Calculated properties

We ran r2SCAN meta-GGA on tantalum ruthenium silicide (TaRu3Si2) (No. 123) and found that its mean density of states in a window of roughly ±0.2 eV centred on EF is 0.501 states/eV per atom.
We ran r2SCAN meta-GGA on a (010) slab of magnesium cadmium sulfide (Mg5CdS6) (No. 12) (16.6 Å thick film) and found that its electron affinity is 3.13 eV.
When a P_C center (site 1 of 3) in SnSi5C3Ge3 (No. 25) (1 of 12 replaced) is calculated with DFT (PBEsol), the substitution energy is -0.86 eV.
When a (10-11) slab of magnesium manganese fluoride (MgMn2F6) (No. 148) (9.2 Å thick film) is calculated with r2SCAN meta-GGA, the electron affinity is 2.84 eV.
We ran TM on a (100) slab of Y-Au-Al compound YAu2Al2 (No. 139) (4.1 Å thick film) and found that its mean density of states in a window of roughly ±0.2 eV centred on EF is 1.128 states/eV per atom.
We ran DFT (PBEsol) on a (110) slab of Ta-Au-Al compound Ta2AuAl (No. 99) (10.1 Å thick film) and found that its γ_surf is 2.06 J/m^2.
We ran HSE06 hybrid DFT on a Mg_Mo center in molybdenum boride (MoB) (No. 15) (1 of 14 replaced) and found that its mean density of states in a window of roughly ±0.4 eV centred on EF is 0.322 states/eV per atom.
When a Si_W center (site 2 of 2) in monoclinic WO3 (No. 14) (1 of 8 replaced) is calculated with DFT (PBEsol), the total spin moment per cell is 2 μ_B and the maximum local spin moment is 0.495 μ_B.
When a (11-20) slab of potassium iridium fluoride (KIrF6) (No. 166) (15.2 Å thick film) is calculated with DFT-LDA (remark: doubtful: it includes the strain energy of another functional's geometry), the γ_surf is 0.20 J/m^2.
When a (11-20) slab of niobium tungsten aluminum nitride (NbW2AlN4) (No. 156) (4.5 Å thick film) is calculated with r²SCAN+SOC, the E_vac − E_VBM is 3.42 eV.
When the Au-Sn compound Au8Sn (No. 139) is calculated with HSE06 hybrid DFT, the enthalpy of formation is -0.01 eV atom⁻¹.
We ran DFT (PBEsol) on La6Sc3Pd2Ir10Sb9 (C2) (middle pair) and found that its mean density of states in a window of roughly ±0.4 eV centred on EF is 0.675 states/eV per atom and its binding energy Eb of the defect pair (negative for attraction) is 0.033 eV.
When a Ga_Al center in Zr-Rh-Al compound ZrRhAl2 (No. 123) (1 of 16 replaced) is calculated with OFR2, the mean density of states in a window of roughly ±0.4 eV centred on EF is 0.568 states/eV per atom.
When rock-salt RuH is calculated with PET-MAD-S 1.6 (machine-learned potential), the enthalpy of formation is 0.18 eV atom⁻¹.
We ran HSE06 hybrid DFT on a (11-20) slab of Ba-Ir-Pd-Ga compound BaIr2PdGa4 (No. 166) (6.4 Å thick film) and found that its computed electronic band gap is 0.00 eV.
When a neutral O interstitial in MgZrGe2O7 (C2) (33-atom cell, from the pure elements) is calculated with DFT (PBEsol), the energy of formation is 2.34 eV.